Mo (space group Im-3m), free-standing 1.18 nm thick (111) film, 13 atomic layers, with 5.8 H atoms/nm² adsorbed in an ordered layer on the top face, 300 K, current along [10-1] by DFT-r2SCAN (remark: not checked against measurements) -> width-normalised ballistic conductance for a chemical potential shift of -0.2 eV 6.90 G₀/nm, width-normalised ballistic conductance for a chemical potential shift of -0.1 eV 6.48 G₀/nm, width-normalised ballistic conductance for a chemical potential shift of +0.1 eV 6.52 G₀/nm, width-normalised ballistic conductance for a chemical potential shift of +0.2 eV 5.74 G₀/nm